Mo1 Se2, two-dimensional crystal, +3% in-plane biaxial strain by PBE0@PBE => ionization potential (IP) 5.98 eV
As2 Br2 Cl1 I3, two-dimensional crystal by HSEsol (remark: doubtful) => ionization potential (IP) 7.09 eV
ordered W0.5Mo0.5S2, two-dimensional crystal, +1% in-plane biaxial strain by GGA-PBEsol => ionization potential (IP) 5.88 eV
Bi1 Sb1 Se1 Te2, two-dimensional crystal, +0.5% in-plane biaxial strain by GGA-PBEsol (remark: doubtful) => ionization potential (IP) 5.05 eV
Pt1 Se2, two-dimensional crystal, -1% in-plane biaxial strain by RPBE => ionization potential (IP) 5.58 eV
Rh1 S4 Sb1, two-dimensional crystal by LDA => ionization potential (IP) 5.91 eV
WAsBr, sheet, +0.5% biaxial strain in its plane by HSE06@PBE (remark: doubtful) => ionization potential (IP) 6.07 eV
ordered W0.5Mo0.5Se2, two-dimensional crystal by r²SCAN => ionization potential (IP) 5.21 eV
ordered MoTe1.5S0.5, two-dimensional crystal by r²SCAN+SOC (remark: doubtful) => ionization potential (IP) 4.79 eV
Br1 Ge2 P1, two-dimensional crystal by PBE+D2 => ionization potential (IP) 5.35 eV
Pt1 S3 Se1 Ti1, two-dimensional crystal, cell parameters taken from SnPtS3Se by HSE03 (remark: doubtful) => ionization potential (IP) 6.68 eV
Ge1 S1, two-dimensional crystal, cell parameters taken from SnS by LDA => ionization potential (IP) 5.47 eV
Ga1 S1, two-dimensional crystal, +1.6% in-plane uniaxial strain perpendicular to the shortest lattice vector, other dimensions fixed by HSE06@PBE => ionization potential (IP) 6.72 eV
Pb1 S2 Se2 Sn3, two-dimensional crystal by GGA-PBE (remark: doubtful) => ionization potential (IP) 4.39 eV
InGe2SbS5, sheet, +3.6% biaxial strain in its plane by HSE06@PBE (remark: doubtful) => ionization potential (IP) 6.07 eV
ordered WS1.5Se0.5, two-dimensional crystal, uniaxial ε = +1.5% along the shortest lattice translation by r²SCAN (remark: doubtful) => ionization potential (IP) 5.54 eV
As4P3Br3, sheet, -1.2% uniaxial strain along a shortest lattice vector by GGA-PBE (remark: doubtful) => ionization potential (IP) 5.40 eV
Cd1 Mo1 O6 Se1, two-dimensional crystal, -3% in-plane biaxial strain by r²SCAN => ionization potential (IP) 8.90 eV
As2 Ge1 S1 Te3, two-dimensional crystal by LDA (remark: doubtful) => ionization potential (IP) 5.06 eV
Br2 Hg1, two-dimensional crystal by GGA-PBE => ionization potential (IP) 7.08 eV
Ga1 In5 Se6, two-dimensional crystal by LDA (remark: doubtful) => ionization potential (IP) 6.12 eV
S2 W1, two-dimensional crystal by WC => ionization potential (IP) 5.75 eV
Pt1 Se8 Sn1 Zr2, two-dimensional crystal by HSE06@PBE => ionization potential (IP) 5.81 eV
HfSTe, sheet by GGA-PBE (remark: doubtful) => ionization potential (IP) 4.71 eV